DFT results

| Crystal | Space group | System | Functional | Remark | Result |
|---|---|---|---|---|---|
| Co1 Mn1 O5 Sr2 | P4/mmm | under uniaxial strain of +2.4% in the [001] direction | MACE-MPA-0 (machine-learned potential) | - | energy relative to the unstrained cell 3.871 meV/atom; uniaxial stress, positive in tension 3.874 GPa |
| Co3 Fe1 Pt4 | P-4m2 | (001) plane strained biaxially by +1.5% | MACE-MPA-0 (machine-learned potential) | - | energy relative to the unstrained cell 5.256 meV/atom; mean in-plane stress, positive in tension 3.936 GPa |
| cesium dihydrogen phosphate | P21/m | under uniaxial strain of -1.5% in the [001] direction | r2SCAN meta-GGA | - | energy relative to the unstrained cell 0.342 meV/atom; uniaxial stress, positive in tension -0.506 GPa |
| ordered W0.5Mo0.5 | Ama2 | under uniaxial strain of -1.2% in the [010] direction | r2SCAN meta-GGA | - | energy relative to the unstrained cell 2.110 meV/atom; uniaxial stress, positive in tension -3.411 GPa |
| In2 Sn1 Ti12 Tl1 | P-6m2 | under uniaxial strain of +0.75% in the [0001] direction | PW91 | doubtful: it includes the strain energy of another functional's geometry | energy relative to the unstrained cell -1.374 meV/atom |
| Pb2ZrTiO6 | P4mm | +2.4% biaxial strain in the (001) plane | CHGNet 0.3.0 (machine-learned potential) | - | energy relative to the unstrained cell 4.608 meV/atom; mean in-plane stress, positive in tension 1.513 GPa |
| Hg1 Se1 Te1 Zn1 | R3m | (0001)-plane biaxial strain: +2.4%, cell clamped out of plane | Stillinger-Weber (force field) | - | energy relative to the unstrained cell 11.87 meV/atom; mean in-plane stress, positive in tension 2.734 GPa |
| Al1 As1 Ga1 In2 Sb3 | Amm2 | [001], [010] shear strain component = +5.4% | DFT-LDA | - | energy relative to the unstrained cell 9.108 meV/atom; shear stress 1.797 GPa |
| Cu2 Ga1 In1 Se4 | I-4 | (001) plane strained biaxially by +1.2% | r2SCAN meta-GGA | doubtful: it includes the strain energy of another functional's geometry | energy relative to the unstrained cell -0.160 meV/atom |
| H2 Hg1 O4 Sn1 | Pmc21 | (001) plane strained biaxially by +2% | SevenNet-0 (machine-learned potential) | - | energy relative to the unstrained cell 4.024 meV/atom; mean in-plane stress, positive in tension 2.752 GPa |
| O5 Sc2 Zn2 | P63/mmc | (11-20) plane strained biaxially by -0.75% | MACE-MPA-0 (machine-learned potential) | - | energy relative to the unstrained cell 0.833 meV/atom; mean in-plane stress, positive in tension -1.411 GPa |
| C1 Mo2 N3 Nb2 | P2/m | under uniaxial strain of -1% in the [010] direction | SevenNet-0 (machine-learned potential) | - | energy relative to the unstrained cell 0.572 meV/atom; uniaxial stress, positive in tension -1.706 GPa |